monocation [Sn(C2H4NO2)(H2O)2]⁺ in water solution, distorted seesaw, singlet, ligand bound by 1 amine N and 1 carboxyl O; ligand, in any protonation state: glycinate by B3LYP-D4/C-PCM with no outer waters => Sn–O(carboxyl) bond length 2.230 angstrom, tin–amine nitrogen bond length 2.331 angstrom, minimum Sn–O(H2O) bond distance 2.334 angstrom, length of the longest tin–water bond 2.614 angstrom